Calculated properties

formula	space group	system	experimental value	functional	remark	result
Sr3CrN3	P63/m	Cu_{Cr}, substituted fraction x = 1/4	-	DFT-r2SCAN	-	substitutional energy 2.70 eV
K3Na3B2S6	P-1	B_{S}^{0} (site 1 of 3), 28-atom supercell, elemental reference states	-	DFT-PBE	doubtful: it includes the strain energy of another functional's geometry	defect formation energy 5.52 eV
orthorhombic PtSi(001) slab	-	film thickness 9.0 Å	PtSi (Pnma): work function = 5.4 eV (approximate mid-value of reported values)	optB88-vdW	-	work function 5.03 eV
low cristobalite (SiO2)	-	Cu_{i}^{0}, 24-site supercell, μ_O at the O-rich limit	-	DFT-PBEsol	-	defect formation energy 4.11 eV
InGaSeTe	-	2D form	-	WC	doubtful	conduction band minimum below the vacuum level 4.50 eV
L12 Ni3Fe(111) slab	Pm-3m	film thickness 4.1 Å	-	DFT-PBE	-	work function 4.96 eV
LaYRu6Si4	P6/mmm	-	-	DFT-PBEsol	-	atomic volume 16.0 Å³/atom
tetragonal perovskite SrRuO3	I4/mcm	-	-	DFT-r2SCAN	doubtful: it includes the strain energy of another functional's geometry	ΔE_f -2.08 eV per atom